CaBa₄O₅ in I4/m, No. 87 | r²SCAN | hole mass (harmonic mean over directions) 0.974 m_e
CaRbCl₃ in P4/mbm, No. 127, keeping the RbSrCl₃ lattice | vdW-DF-cx (remark: doubtful) | hole mass (harmonic mean over directions) 2.190 m_e
tetragonal pentaerythritol (C₅H₁₂O₄), at 8 GPa | DFT-LDA | hole mass (harmonic mean over directions) 1.843 m_e
Mo2W2S7Te in P3m1, +1.6% uniaxial strain along [11-20], other dimensions held | r²SCAN+D3(BJ) (remark: doubtful: the gap is so narrow that the bands may be inverted) | hole mass (harmonic mean over directions) 1.071 m_e